Computed values

Within PBEsol, TiTa2W3 (P4/mmm) is found to have a c$_{33}$ of 337.9 GPa, a c$_{44}$ of 58.79 GPa, a Poisson's ratio (Hill) of 0.370, a longitudinal sound velocity v$_l$ (polycrystalline) of 4.487 km/s, a v$_t$ (polycrystal) of 2.040 km/s and an elastic-constant Debye temperature T$_D$ of 270.6 K.
Within LDA, zinc-blende BeS is found to have a one-third of the trace of the high-frequency dielectric tensor of 5.413, an isotropically averaged refractive index n(λ → ∞) of 2.326 and a n$_e$ − n$_o$ of 0.000.
Within AK13, ordered Mg$_{0.5}$Hg$_{0.5}$S (P$\bar{4}$m2) is found to have a harmonic average of the effective mass of holes over crystal directions of 0.688 m_e.
MoV$_2$TaC$_4$ (R3m) was studied in PBEsol+DMFT, where its largest long-lived d-shell local moment in the paramagnetic state equals 0.120 Bohr magnetons, its largest instantaneous d-shell magnetic moment equals 1.750 Bohr magnetons and its mass enhancement m*/m equals 1.148.